Calculated properties

Calculations on Co3 Fe5 Ni2 (space group P4/mmm, no. 123) with WC yield a density of states N(E) averaged over approximately EF ± 0.2 eV of 1.016 states/eV per atom, a spin polarization near the Fermi level of -72.23 % and a largest single-site spin moment (m_max) of 2.728 μB.
Calculations on C1 Mo1 Si1 Ta1 (space group R3m, no. 160) with PBEsol yield a density of states N(E) averaged over approximately EF ± 0.2 eV of 0.784 states/eV per atom and a mean carrier speed at the Fermi energy of 3.873 10⁵ m/s.